Calculated properties

With PBEsol, we obtain for the (0001) surface of ScZr3In3 in P63/m (7.3 Å film) a specific surface energy of 1.34 J/m².
With r2SCAN, we obtain for a (11-20) slab of hexagonal MnPtGe in P-6m2, hexagonal (6.4 Å thick) a specific surface energy of 1.26 J/m².
Calculations on a (0 0 1) slab of cubic CmAs in Fm-3m, cubic (14.5 Å thick) with HISS (remark: doubtful: it includes the strain energy of another functional's geometry) yield a specific surface energy of 0.66 J/m².
Calculations on a (1 0 0) slab of orthorhombic SrZnGa in Imm2, orthorhombic (6.9 Å thick) with r2SCAN yield a specific surface energy of 0.91 J/m².
Calculations on the (010) surface of InAl3P3As in Cm (9.9 Å film) with HSE06 yield a specific surface energy of 0.85 J/m².
With PET-OMat-S (machine-learned potential), we obtain for a (1 1 0) slab of tetragonal V2RhPd2 in I4/mmm, tetragonal (5.7 Å thick) a specific surface energy of 2.16 J/m².
Calculations on a (1 0 0) slab of orthorhombic CsRb2MgBr5 in Immm, orthorhombic (5.2 Å thick) with MACE-MPA-0 (machine-learned potential) yield a specific surface energy of 0.11 J/m².
With SevenNet-l3i5 (machine-learned potential), we obtain for the (110) surface of MgNbCo2 in P4/mmm (4.3 Å film) a specific surface energy of 1.38 J/m².
Calculations on the (100) surface of MgZn2Se3 in I-4m2 (4.0 Å film) with HSE06 yield a specific surface energy of 0.32 J/m².
Calculations on a (0 1 0) slab of monoclinic IrIn in C2/m, monoclinic (4.4 Å thick) with r2SCAN yield a specific surface energy of 1.24 J/m².
With PBEsol, we obtain for a (11-20) slab of hexagonal ScTiSnN in P6_3mc, hexagonal (7.9 Å thick) a specific surface energy of 1.63 J/m².
With SevenNet-l3i5 (machine-learned potential), we obtain for a (1 0 1) slab of tetragonal Nb4CoAs in P4/mcc, tetragonal (7.8 Å thick) a specific surface energy of 1.63 J/m².
Calculations on a (11-20) slab of rhombohedral Mg2Pd4AuBi in R-3m, rhombohedral (4.5 Å thick) with HSE12s (remark: doubtful: it includes the strain energy of another functional's geometry) yield a specific surface energy of 0.93 J/m².
With LDA, we obtain for a (1 1 0) slab of monoclinic Pb6S5Te in P2/m, monoclinic (7.3 Å thick) a specific surface energy of 0.47 J/m².
With HSE06, we obtain for a (1 1 1) slab of cubic NpO2 in Fm-3m, cubic (12.3 Å thick) (remark: doubtful: it includes the strain energy of another functional's geometry) a specific surface energy of 0.78 J/m².
With PET-OMat-S (machine-learned potential), we obtain for a (0 1 0) slab of orthorhombic V3WRu2 in Cmmm, orthorhombic (19.1 Å thick) a specific surface energy of 2.84 J/m².
Calculations on a (0 1 0) slab of orthorhombic Co2Pt6Ni in Fmmm, orthorhombic (16.8 Å thick) with PBEsol yield a specific surface energy of 1.99 J/m².
Calculations on a (11-20) slab of rhombohedral InGa4P5 in R3m, rhombohedral (3.9 Å thick) with MACE-MPA-0+D3(BJ) (machine-learned potential) yield a specific surface energy of 0.83 J/m².
With vdW-DF2, we obtain for the (100) surface of Ta7Nb in I4/mmm (9.3 Å film) (remark: doubtful: it includes the strain energy of another functional's geometry) a specific surface energy of 1.97 J/m².
With SOGGA, we obtain for the (11-20) surface of Sr6Pt2Au in P-31m (14.8 Å film) (remark: doubtful: it includes the strain energy of another functional's geometry) a specific surface energy of 0.65 J/m².
With vdW-DF2, we obtain for a (11-20) slab of rhombohedral BeHgZn2S4 in R3m, rhombohedral (5.6 Å thick) (remark: doubtful: it includes the strain energy of another functional's geometry) a specific surface energy of 0.32 J/m².
Calculations on a (1 0 0) slab of tetragonal Ni4Cu3Zn in I4/mmm, tetragonal (5.9 Å thick) with r2SCAN+rVV10 yield a specific surface energy of 2.32 J/m².
With r2SCAN+rVV10, we obtain for a (1 1 0) slab of orthorhombic SrCa3Ge2 in Pmc2_1, orthorhombic (4.3 Å thick) a specific surface energy of 0.85 J/m².
With r2SCAN, we obtain for a (11-20) slab of rhombohedral PtNi2Si4 in R-3m, rhombohedral (9.2 Å thick) a specific surface energy of 1.64 J/m².